First-principles data

crystal; space group; case; functional; remark; result
c-silicon; -; selenium–chlorine defect pair (Se(Si)–Cl(i)), Cs geometry, charge q = 0; PBEsol at r²SCAN's lattice; -; Cl-Si bond distance at the defect in the 64-site cell with one k-point 2.099 Å
m-hafnium oxide; -; niobium–silicon defect pair (Nb(Hf)–Si(Hf)), spin-polarized, total moment 1 μB at charge state 0 and 2 μB at charge state -1, not the lowest-energy structure but a metastable one at charge state 0; DFT-HSE06; -; "total mass-weighted distortion ΔQ (0/-1) 1.49 amu^½ Å; maximum atomic displacement between charge states 0 and -1 0.10 Å"
aqueous oxidation of the Si-B bond of SiH2(OH)-BH3⁻ (a cluster model of boron-doped silicon) by H2O2 with HF; -; concerted oxidation pathway, 3 extra explicit waters, 1 mol L⁻¹ pre-associated etchant; r²SCAN-D4/SMD//B3LYP-D4; "this method missed its lab check; the change with temperature is unreliable; another of the molecules may react from a side branch more easily; B3LYP-D4 and ωB97M-V disagree, so the saddle may be misplaced"; lg(k/s⁻¹) per bond from Eyring theory at 80 °C and c(preassociated etchant) = 1 mol/L 1.5
α-cristobalite SiO2(101) surface with 4.9 single silanol groups per nm²; -; band of the O-H stretch of weakly hydrogen-bonded OH bonded to Hf and Si (one mode per cell) at the reacting site after the step Ta-O-H* + HfCl4 → Ta-O-HfCl3* + HCl (earlier: TaCl5 binds at O-H and loses Cl as HCl, then H2O replaces the grafted group's Cl with OH, releasing HCl (four times)), 1.6 nm² surface cell; r²SCAN+rVV10; the product may have lower forms; "average length of the stretching bonds 0.975 Å; Cartesian interatomic force constant along the bond 43.3 eV/Å²; dHB(H···Cl) 2.35 Å"
an O vacancy with added SH near the interface of amorphous Al2O3 on amorphous InGaZnO4; -; 0.2 Å into the amorphous InGaZnO4 from interface 1; DFT-r2SCAN; "one site in one model; the passivant doesn't stay bonded at the defect; this method missed its lab check"; "O–H bond length in charge state +5 0.997 Å; harmonic O–H stretching wavenumber in charge state +5 3078 cm⁻¹; fundamental O-H stretch frequency (anharmonic), charge state +5 2690 cm⁻¹; harmonic O–²H stretching frequency, charge state +5 2240 cm⁻¹; anharmonic ν(O-D), q = +5 2040 cm⁻¹"
a-InGaO (In:Ga = 1:2); -; "H atom (neighbours Ga at 1.61 Å (which has 3 O); nearest O at 2.71 and 2.76 Å) at an O vacancy holding one H (charge -1; as H on metal; the missing O was bonded to 3 Ga; nearest metals Ga at 1.9 Å, Ga at 2.1 Å, Ga at 2.4 Å, Ga at 2.7 Å and Ga at 3.4 Å)"; LAK on r²SCAN geometries; "such values missed their lab check, which had only other elements; a learned potential made the glass; it may ionize in a larger cell; metals trap two of the electrons, and in HSE06 such forms are almost never as stable as charge +1"; "²H QCC (C_Q) 0.066 MHz; asymmetry parameter of the nuclear quadrupole interaction 0.12"
N vacancy plus H close to the interface between SiO2 and a polar face of GaN; -; depth 1.3 Å in the GaN, Ga-polar (0001) face against SiO2, interface 1; DFT-r2SCAN; "one site in one model; the defect moves or rebonds away from this site; includes a wider rearrangement of the stack; an unsure charge correction; its depth differs with its charge; not checked against measurements"; binding energy (bound if positive) versus interstitial H at a depth of 4.8 Å in GaN, Fermi energy at mid-gap of GaN 0.83 eV
amorphous 1:2:1 indium-gallium-zinc oxide; -; "Ga atom (bonded to 4 O; 3.61 Å from the defect) at an O vacancy (charge +2; the missing O was bonded to 1 In, 1 Ga and 1 Zn; nearest metals Zn at 2.4 Å, Ga at 2.8 Å, In at 2.9 Å, Ga at 3.1 Å and Ga at 3.2 Å)"; HSE06 on r²SCAN geometries; "such values missed their lab check; a learned potential made the glass"; quadrupole interaction constant C_Q of the ⁷¹Ga nucleus 10.0 MHz
isolated C adatom on the clean, W-terminated WC(0001) surface; -; -; transition-state theory on r²SCAN+rVV10; this method missed its lab check on barriers; "single-path hopping rate in the most favorable direction at 25 °C 12000 s⁻¹; single-path hopping rate in the most favorable direction at 100 °C 650000 s⁻¹; single-path hopping rate in the most favorable direction at 250 °C 6.4e+07 s⁻¹; single-path hopping rate in the most favorable direction at 400 °C 8.1e+08 s⁻¹"
transition state for B diffusion into Si/Ti-terminated Ti5Si3(0001); -; between the most stable adsorbed and absorbed (≤ 2.15 Å deep) states of B, at 2.1 atoms/nm²; rev-vdW-DF2; -; "h_B above the clean-surface top atomic plane 0.30 Å; distance between B and the closest Si atom 2.00 Å; distance between B and the closest Ti atom 2.04 Å; partial charge on B from Bader analysis -1.41 e"
W(110) with one threefold-site O atom per two top-layer W atoms (2×1 periodicity); -; "Mo atom (in F5Mo; bonded to 5 F, and to O of the surface) of reacted MoF6 (split into F5Mo (on O and W) and F (on W)), at a coverage of 0.88/nm²"; RPBE ΔSCF on r²SCAN+rVV10 geometries; "its lab check passed, but had no case like this; its calibration, in a metal, may not carry over; other products may be lower; less sure for a transition metal in a compound"; Mo 3d5/2 BE (vs. EF, one-point calibration to experiment) 230.31 eV
bare In0.5Ga0.5As(110); -; P atom (bonded to 3 H, and to Ga of the surface) of intact adsorbed PH3, coverage 0.69 per nm²; r²SCAN ΔSCF on r²SCAN+rVV10 geometries; "its lab check passed, but had no case like this; the alloy is an ordered stand-in"; P 2p3/2 binding energy (referenced to the vacuum level of the adsorbate-free surface, calibrated to one measured line) 136.24 eV
tetragonal Al2SbAs; No. 115; chromium dopant on an aluminum site (Cr(Al)), ordered phase of the alloy; DFT-HSE06; this method missed its lab check on levels; "0–0 transition energy for hole capture starting from charge state -1 0.79 eV; structural relaxation energy after a defect of charge -1 captures a hole 0.18 eV; mean phonon energy Eph for capture of a hole by the -1 charge state 27 meV; lower limit of the Huang-Rhys parameter for hole capture at q = -1 6.7; classical energy barrier for hole capture by multiphonon emission at charge -1 0.52 eV; Eem (radiative h⁺ capture, initial charge -1) 0.61 eV"
reaction Al(iPr-amd)Cl2* → AlCl2* + iPr-amd* on Al/Cu-terminated η2-CuAl(001) (axes b < c < a); -; iPr-amd: N,N'-diisopropylacetamidinate; rev-vdW-DF2; -; "aluminum-nitrogen distance in the activated complex (bond being broken) 2.62 Å; TS imaginary mode frequency with a frozen slab (absolute value) 83 cm⁻¹; Q_ads^TS (Bader, net) -0.83 e; zero-point energy correction to the forward activation energy 0.00 eV"
a-InGaO (In:Ga = 2:1); -; "O atom (bonded to 1 In and 2 Ga; 2.95 Å from the defect) at interstitial H (charge +1; as a hydroxyl; nearest metals In at 2.5 Å, In at 2.6 Å, Ga at 2.6 Å, In at 3.0 Å and In at 3.3 Å)"; DFT-r2SCAN; "such values missed their lab check; a learned potential made the glass"; "¹⁷O quadrupole coupling C_Q (eQV_zz/h) 5.78 MHz; asymmetry parameter of the nuclear quadrupole interaction 0.06"
a-InZnO (In:Zn = 2:1); -; O atom (of those within 4 Å) whose 1s level changes most at an O vacancy (charge +2); LAK ΔSCF on r²SCAN geometries; "not checked against measurements; a learned potential made the glass; without the cell's charged background, about 0.2 eV higher per unit of positive charge; some sites aren't minima in HSE06; some sites include a lasting rearrangement of the glass"; "O 1s XPS binding-energy shift from the element's mean in the defect-free film (35-site average) 0.25 eV; shift in O 1s core-electron binding energy (ΔCEBE) from the O average of the film without defects, minimum of 35 sites -0.97 eV; O 1s core-level binding energy shift relative to the O average in the defect-free film (maximum over 35 sites) 1.08 eV; O 1s core-level binding energy shift relative to the O average in the defect-free film, averaged over the 4 sites bonded to 2 In and 1 Zn 0.02 eV; O 1s core-level binding energy shift relative to the O average in the defect-free film, averaged over the 3 sites bonded to 2 In and 2 Zn 0.09 eV; O 1s core-level shift (CLS) averaged over the 4 sites with 3 In as bonded neighbours and referenced to the mean O binding energy in the defect-free film 0.20 eV"
amorphous InGaZnO4 with 6.9 OH per nm²; -; band of the bend of OH bonded to Ga and In (one mode per cell) at the reacting site after the step O-H* + O-SiH2(NHtBu)* → (O)2SiH2* + tBuNH2 (earlier: SiH2(NHtBu)2 binds at O-H and loses NHtBu as tBuNH2), 1.2 nm² cell; DFT-PBEsol; "such values missed their lab check in r2SCAN+rVV10; one small patch, and a learned potential made the glass; the product may have lower forms"; ω_harm 924 cm⁻¹
stack of HfO2 (monoclinic, (010) orientation) between TiN(001) electrodes with its oxygen content raised by 7.5 atoms/nm²; -; "O atom (bonded to 1 H at 1.01 Å, 1 Ti at 2.05 Å and 2 Hf at 2.33 to 2.34 Å; bonded to the added H; 2.2 Å into the monoclinic HfO2(010) from the electrode's outer plane) at H on O's site (2.0 Å into the monoclinic HfO2(010) from the electrode's outer plane) in a stack"; r²SCAN ΔSCF; "atoms' shifts narrowly missed their lab check; one small model of the interface; includes a wider rearrangement of the stack; atoms move off their sites; the oxide's binding energies are probably too high"; Fermi-level-referenced O 1s binding energy (calibrated with one measured line) 531.05 eV
bare Cu(111); -; "C atom (bonded to 2 H, N and C; one of 2 alike) of intact adsorbed ethylenediamine, coverage 1.14 per nm²"; r²SCAN ΔSCF on r²SCAN+rVV10 geometries; "not checked against measurements; the hole is probably overscreened in this small cell"; core-level C 1s binding-energy shift (relative to C bonded to 2 H, N and C in gaseous ethylenediamine, after adding the adsorbate-free surface's work function) 0.29 eV
cubic nickel monoaluminide; No. 221; sheared along [1-10] on (110), cell otherwise free to relax; DFT-r2SCAN; -; linear-elastic shear modulus 42 GPa
slab model of the tetragonal Hf0.5Zr0.5O2 (101) surface (P42/nmc, free-standing, 5 cation layers); -; indices based on a 3.6 × 3.6 × 5.2 Å unit cell, layered Hf/Zr ordering, 6 adsorbed H2O per face, 45 Å² surface cell; r²SCAN+rVV10; "this method missed its lab check; the bare film is only metastable"; binding energy per adsorbed H2O relative to the pristine film (negative for favorable binding) -1.113 eV
wurtzite gallium nitride; No. 186; rhenium dopant on a gallium site (Re(Ga)), charge +1, spin 1/2, about Cs symmetry, nucleus: Ga with 4 N at 1.93 to 1.98 Å, 3.25 Å from the atom with the most spin, mean of 2 alike; DFT-HSE06; -; "⁶⁹Ga quadrupole coupling constant 15.5 MHz; nuclear quadrupole coupling asymmetry η 0.24; atomic spin population (Voronoi partitioning) 0.001 electrons"
gas-phase reaction GeCl4 + (CH3)3CNH2 → GeCl3NHC(CH3)3 + HCl; -; -; transition-state theory with Eckart tunneling on PBE0-D3(BJ)//ωB97X-D3(BJ); the same calculation in ωB97M-V missed its lab check on rates; "common logarithm of the high-pressure limiting rate coefficient in cm³ molecule⁻¹ s⁻¹ at 100 °C -20.4; common logarithm of the high-pressure limiting rate coefficient in cm³ molecule⁻¹ s⁻¹ at 200 °C -19.3; common logarithm of the high-pressure limiting rate coefficient in cm³ molecule⁻¹ s⁻¹ at 300 °C -18.6; common logarithm of the high-pressure limiting rate coefficient in cm³ molecule⁻¹ s⁻¹ at 400 °C -18.1"
a-GaZnO (Ga:Zn = 1:5); -; "Zn atom (with a share of the trapped electrons; neighbours O at 1.92, 2.06 and 2.15 Å; nearest metal Zn at 2.45 Å; 2.76 Å from the defect) at interstitial H (charge -1; as a hydroxyl; nearest metals Zn at 2.5 Å, Zn at 2.6 Å, Zn at 2.7 Å, Zn at 2.8 Å and Zn at 2.9 Å)"; DFT-r2SCAN; "a learned potential made the glass; metals trap two of the electrons, and in HSE06 such forms are almost never as stable as charge +1; includes a lasting rearrangement of the glass"; change in s-orbital occupation in the atomic sphere relative to the same atom in the defect-free structure 0.06